We ran Meep, on r2SCAN on FeRh5Ga4 (R-3m) (gap: HSE06, wavelength: 365, period: 100, width: 30, height: 150) and found that its wire-grid polarizer extinction ratio at 365 nm is 31.1 dB and its wire-grid polarizer transmittance at 365 nm is 66 %.

We ran Meep, on r2SCAN on Ruddlesden-Popper MoO4Sr2 and found that its wire-grid polarizer extinction ratio at 365 nm is 2.0 dB and its wire-grid polarizer transmittance at 365 nm is 90 %.

We ran Meep, on r2SCAN on Heusler AlCo2Ti and found that its wire-grid polarizer extinction ratio at 365 nm is 42.7 dB and its wire-grid polarizer transmittance at 365 nm is 63 %.

When tetragonal SbSc5Te4 (I4/m) is calculated with Meep, on r2SCAN+rVV10, the wire-grid polarizer extinction ratio at 365 nm is 18.1 dB and the wire-grid polarizer transmittance at 365 nm is 70 %.